First-principles data

* SnGe6SeS4Te2 in Imm2, #44: PET-OMat-S (machine-learned potential) ω_max(Γ) of the simulation cell 263.2 1/cm